DFT results

monoclinic ZrO2 (space group P21/c), N on O's site next to Sc on Zr's site, charge +1, at a 3-fold site of O, C1 symmetry
functional: PBEsol at r2SCAN's lattice
bond length N-O (at the defect): 1.379 Å

HfSiO4 (space group I41/amd), Al-N pair (Al_Si–N_O), C1 geometry, q = +3
functional: r²SCAN
bond length N-O (at the defect): 1.165 Å
net spin moment: 1 μB

ordered Hf0.5Zr0.5O2 (space group Pc), N-Si pair (N_O–Si_Hf), polar orthorhombic phase, alternating Hf and Zr (001) planes, +2 charge state, 4-fold coordinated O site, C1 symmetry
functional: RPBE at r2SCAN's lattice
bond length N-O (at the defect): 1.379 Å
mean distance from Si to 3 O neighbours (for the defect's Si): 1.664 Å